At the r2SCAN-L level, Mg3Y3Pd2Au (P-62m) shows a DOS near EF (about ±0.2 eV) of 0.822 states/eV per atom.
At the vdW-DF3-opt2 level, a neutral Ru-on-Ge antisite (RuGe) in niobium ruthenium germanide (NbRuGe) (#187) (cell size N_atoms = 36) shows a DOS near EF (about ±0.4 eV) of 0.670 states/eV per atom.
According to DFT-PBEsol, the Sr-Ag-Al compound SrAgAl6 (#123) has a DOS near EF (about ±0.4 eV) of 0.272 states/eV per atom.
According to hybrid DFT (HSE06), a substitutional W impurity at the Cu site (WCu) in L12 Cu3Au (1 in every 24 substituted) has a DOS near EF (about ±0.4 eV) of 0.305 states/eV per atom.